formula & symmetry & functional & field gradient Vzz (Ca) [×10²¹ V/m²] & field gradient's asymmetry (Ca) & quadrupole coupling size (Ca) [MHz] & highest NQR line (Ca) [MHz] & field gradient Vzz (Ti) [×10²¹ V/m²] & field gradient's asymmetry (Ti) \\
\hline
CaTiWP$_{3}$O$_{12}$ & Cc, No. 9 & r²SCAN+U & -4.48 & 0.07 & 4.42 & 0.947 & -9.18 & 0.12 \\